Computed values

alpha-AuO₂F₆, at 3 GPa / vdW-DF-C09 (remark: doubtful: the average over energy may be far from the value at the Fermi level itself, and can even change the other way) / average DOS within approximately ±0.2 eV of the Fermi level 0.826 states/eV per atom
RuRhCo2 (space group Cmmm), +1.6% biaxial strain in the (001) plane / PBEsol / average DOS within approximately ±0.2 eV of the Fermi level 1.390 states/eV per atom / average Fermi velocity 3.501 10⁵ m/s / spin polarisation of the electronic states near the Fermi level -2.62 % / largest single-site spin moment (m_max) 0.937 Bohr magnetons / energy difference ΔE with respect to the unstrained lattice 9.846 meV per atom / mean in-plane stress σ∥ (positive = tensile) 8.304 GPa
InGaAlP₃ (space group Imm2, no. 44), +1.5% biaxial strain in the (001) plane / PBE+D3(BJ) / me* 0.12 m_e
NaLi₂Bi₃S₆ (space group C2/m, no. 12), +3% biaxial strain in the (010) plane / PBE (remark: doubtful) / reciprocal of the direction-averaged inverse hole effective mass 0.648 m_e
Sn₄S₇Se (space group Pm, no. 6), +3% uniaxial strain along [100], other dimensions held / PBE+D3(BJ) / energy difference ΔE with respect to the unstrained lattice 7.271 meV per atom / uniaxial stress σ (positive in tension) 3.348 GPa
Hf3SiGe2O12 (space group P2) / PBE (remark: doubtful) / reciprocal of the direction-averaged inverse hole effective mass 3.229 m_e
β-tungsten diphosphide / optB86b-vdW / average DOS within approximately ±0.2 eV of the Fermi level 0.181 states/eV per atom
Cd₇SSe₃Te₃ (space group Cm, no. 8) / vdW-DF-cx (remark: doubtful: it includes the strain energy of another functional's geometry) / enthalpy of formation -0.42 eV atom⁻¹
zirconium (space group Fm3̄m, no. 225) / EAM (force field) / bulk elastic modulus 91 GPa [experiment: Zr (hcp, P63/mmc): bulk modulus 95.3 GPa (298 K, self-consistent average of single-crystal elastic constants)]
Ca2ZnO2Cl2 (space group I4/mmm) / PBE / reciprocal of the direction-averaged inverse hole effective mass 0.720 m_e
wurtzite gallium arsenide / PET-OMat-S (machine-learned potential) / lowest optical-branch frequency at the BZ center (negative for an imaginary mode) 52.44 1/cm
HfTi₃O₈ (space group P2/m, no. 10), -1% biaxial strain in the (001) plane / SevenNet-0 (machine-learned potential) / mean atomic volume 11.1 Å3/atom
Na₃LiZn₂S₄ (space group Imm2, no. 44) / PBEsol / me* 0.23 m_e
SrIn₂Ag (space group P4/mmm, no. 123), -1.5% uniaxial strain along [100] / PET-OMat-S (machine-learned potential) / energy difference ΔE with respect to the unstrained lattice 0.596 meV per atom / uniaxial stress σ (positive in tension) -0.500 GPa
Ga₂SeS (space group R3m, no. 160), +2.25% shear strain between [1-100] and [0001] / PBE+D3(BJ) / reciprocal of the direction-averaged inverse hole effective mass 0.308 m_e / energy difference ΔE with respect to the unstrained lattice 0.409 meV per atom / τ 0.264 GPa
InGa2Sb3 (space group Cm), Cm order with 44% unlike pairs / SevenNet-0 (machine-learned potential) / enthalpy of formation -0.12 eV atom⁻¹